| Compound | Symmetry | Functional | Result |
|---|---|---|---|
| antiperovskite Sc3SnC (310) surface | - | r2SCAN meta-GGA | work function φ 3.1 eV |
| FeCo6Al3 | P21/m | r2SCAN meta-GGA | highest magnetic moment on any atom 3.03 μ_B; magnetization 1.12 T; Fermi-level spin polarization magnitude 81 %; E(lowest non-FM order) − E(FM) 30 meV per magnetic atom |
| Ag2MoBr6 | R-3 | r2SCAN+rVV10 | mean atomic volume 27 Å³/atom |
| Sc2Ti3Si4 | P21/c | r2SCAN+rVV10 | net magnetization 0.0 μ_B/atom |
| KBa15Sn8Te24 | P1 | HSEsol | calculated density 5.41 g/cc; formation energy ΔEcp relative to the most competing phases 66 meV atom⁻¹ |
| Sr24Hf6O35S | P1 | r2SCAN meta-GGA | calculated density 5.94 g/cc; formation energy ΔEcp relative to the most competing phases 92 meV atom⁻¹; cohesive energy (E_coh) 5.96 eV/atom |
| LaTa3O9 | Pnma | the study of doping limits (r2SCAN, against HSE06's band edges) | n-type doping limit below the conduction band minimum 0.01 eV; lowest Fermi level attainable by p-type doping, referenced to the VBM 1.63 eV |
| LaCu2Ge2 (112) surface | I4/mmm | r2SCAN meta-GGA | surface energy 1.2 J m⁻² |